Formula & Symmetry & Case & Functional & Density of states within about 0.2 eV of the Fermi level [states/eV per atom] \\
\hline
GaIn$_{2}$Te$_{3}$ (100) surface & C2/m, No. 12 & t$_{film}$ = 12.8 Å & DFT (LDA) & 0.384 \\
AuIrTi & - & (100)-oriented film, thickness: approx. 13 Å, indexing: ordered cell, substitution: Cu for outermost Au & DFT (LDA) & 0.845 \\
Ti2Ni3Cu3 & R32 & (10-10) surface, 9.8 Å film & SOGGA & 0.687 \\
TaCu2Al & P4mm & (110) surface, 9.9 Å film & HISS & 0.418 \\